Computed values

* rhombohedral intermetallic GaAlBi2 (R3m): WC (remark: doubtful: it includes the strain energy of another functional's geometry) ΔH_f 0.07 eV/atom
* ZrTe4 (P4/mcc): DFT (PBEsol) mean atomic volume 30.0 Å³ per atom
* monoclinic ZrLiCsBr4Cl2 (C2): r2SCAN meta-GGA ρ_calc 3.179 g/cm³, average nearest-neighbor distance 2.662 Å, unit cell dimension a 6.745 Å, b-axis length 12.00 Å, lattice parameter c 8.031 Å, angle between the a and c axes of the conventional cell 92.90 degrees
* cubic silicon tetrafluoride (I-43m), under 2 GPa: r²SCAN+D3(BJ) ρ_calc 2.631 g/cm³, average nearest-neighbor distance 1.559 Å, minimum distance from Si to its nearest neighbors 1.559 Å, maximum first-shell bond length around silicon 1.559 Å [lab value: SiF4 (I-43m) at ambient pressure: density 2.18 g/cm³]
* Mg6NPSb2 (Fm-3m): SevenNet-l3i5 (machine-learned potential) ΔH_f -0.54 eV/atom
* VZr2S3Se3 (P3m1): rVV10 ΔH_f -1.26 eV/atom
* rhombohedral In2GeS (R-3m): HSE06 hybrid DFT DOS near E_F (about ±0.2 eV) 0.346 states/eV per atom, average Fermi velocity 9.293 10⁵ m/s
* trigonal CdSbAs (P3m1): rev-vdW-DF2 (remark: without LO-TO splitting) highest phonon wavenumber at q = 0 (without LO–TO splitting) 150 cm^-1